Calculated properties

BaRhAs$_{2}$ [Fmm2, #42]
functional: r²SCAN
Ba 5d projected DOS at the Fermi level (states/eV per Ba atom): 0.42
Rh 4d projected DOS at the Fermi level (states/eV per Rh atom): 0.93
As 4s projected DOS at the Fermi level (states/eV per As atom): 0.017
As 4p projected DOS at the Fermi level (states/eV per As atom): 0.33

Ba2FeCmO6 [Fm-3m]
functional: r2SCAN+U
Ba 5d projected DOS at the Fermi level (states/eV per Ba atom): 0.003
Fe 3d projected DOS at the Fermi level (states/eV per Fe atom): 0.054
Fermi-level density of states projected onto Cm 6d orbitals (eV⁻¹ per Cm atom): 0.013
Fermi-level density of states projected onto Cm 5f orbitals (eV⁻¹ per Cm atom): 0.70
O 2p projected DOS at the Fermi level (states/eV per O atom): 0.16

Cu$_{6}$Ag [Immm, #71]
functional: r²SCAN
Cu 3d projected DOS at the Fermi level (states/eV per Cu atom): 0.10
Ag 4d projected DOS at the Fermi level (states/eV per Ag atom): 0.049

Au$_{4}$Zn$_{5}$ [C2/m, #12]
functional: r²SCAN
Au 5d projected DOS at the Fermi level (states/eV per Au atom): 0.061
Zn 3d projected DOS at the Fermi level (states/eV per Zn atom): 0.004

Sr$_{3}$ZnGe$_{3}$ [C2/m, #12]
functional: r²SCAN
Sr 4d projected DOS at the Fermi level (states/eV per Sr atom): 0.16
Zn 3d projected DOS at the Fermi level (states/eV per Zn atom): 0.003
Ge 4s projected DOS at the Fermi level (states/eV per Ge atom): 0.019
Ge 4p projected DOS at the Fermi level (states/eV per Ge atom): 0.099

La$_{8}$GeSe$_{7}$ [Fm$\bar{3}$m, #225]
functional: r2SCAN+rVV10
La 5d projected DOS at the Fermi level (states/eV per La atom): 0.78
La 4f projected DOS at the Fermi level (states/eV per La atom): 0.18
Ge 4s projected DOS at the Fermi level (states/eV per Ge atom): 0.002
Ge 4p projected DOS at the Fermi level (states/eV per Ge atom): 0.15
Se 4p projected DOS at the Fermi level (states/eV per Se atom): 0.064

VMnRh$_{2}$ [P4/mmm, #123]
functional: r²SCAN
V 3d projected DOS at the Fermi level (states/eV per V atom): 1.27
Mn 3d projected DOS at the Fermi level (states/eV per Mn atom): 0.84
Rh 4d projected DOS at the Fermi level (states/eV per Rh atom): 0.89

CaPtCuSi2 [I-4m2]
functional: r²SCAN
Ca 3d projected DOS at the Fermi level (states/eV per Ca atom): 0.37
Pt 5d projected DOS at the Fermi level (states/eV per Pt atom): 0.38
Cu 3d projected DOS at the Fermi level (states/eV per Cu atom): 0.16
Si 3p projected DOS at the Fermi level (states/eV per Si atom): 0.43